Calculated properties

r2SCAN meta-GGA predicts that the neutral C interstitial in Ag12Zn3Ga [P4/mmm, #123] (32-atom simulation cell) has a maximum change in position of a host atom of 0.232 angstrom. r2SCAN meta-GGA gives a neutral O vacancy (5-fold site) in CaZnO2 [Pnma, #62] (32-atom simulation cell) a maximum change in position of a host atom of 0.258 angstrom.